Computed values

Compound	Symmetry	Method	Remark	Magnetic moment [μ_B/atom]
Sr2Mg3O5	Pmmm, orthorhombic	r2SCAN meta-GGA	-	0.00
LaCu2Au4	P63/mcm, hexagonal	r2SCAN meta-GGA	-	0.00
Mn7As3	C2/m, monoclinic	r2SCAN+rVV10	-	0.26
Zn3AlAs3	P63mc, hexagonal	r2SCAN+rVV10	-	0.00
CuPd2F6	Pbca, orthorhombic	r2SCAN+rVV10	-	0.00
Ca2FeRh4B4	Fmmm	DFT (PBEsol)	-	0.00
VCu2Au	P4/nmm, tetragonal	r2SCAN meta-GGA	the magnetic order is undecided	0.00
Fe2Ga2Ge3	C222, orthorhombic	r2SCAN meta-GGA	the magnetic order is undecided	0.74
Sc2GaTiO5	C2/m, monoclinic	r2SCAN+U	-	0.00
Gd2Ni2O5	P21/m, monoclinic	r2SCAN meta-GGA	-	0.00
Co3WN5	P-1, triclinic	r2SCAN meta-GGA	the magnetic order is undecided	0.00
Mn5FeIr3	Cmcm	r2SCAN meta-GGA	-	0.00
Cr2RuSb6	I4/mmm	r2SCAN+rVV10	the magnetic order is undecided	0.04
K4PbO3(O2)	P-1, triclinic	r2SCAN meta-GGA	-	0.00
RuWO6	P-1, triclinic	r2SCAN+rVV10	the magnetic order is undecided	0.00
InGa2Ge3	Cm, monoclinic	r2SCAN meta-GGA	-	0.00
Be2As2O7	P-1, triclinic	r2SCAN meta-GGA	-	0.00
Ti2CuSn	I4/mmm, tetragonal	r2SCAN meta-GGA	-	0.00
Cr2InAs3	P-6m2, hexagonal	r2SCAN meta-GGA	-	0.00
BiIrO3	Pc, monoclinic	r2SCAN+rVV10	-	0.00
La4AsO2	R-3m	r2SCAN+rVV10	-	0.00
CoSc2ZrO6	P-1, triclinic	r2SCAN+U	-	0.00
Al2CS	P-3m1, trigonal	r2SCAN+rVV10	-	0.00
LaSc2NbS6	P21/c, monoclinic	r2SCAN+rVV10	-	0.00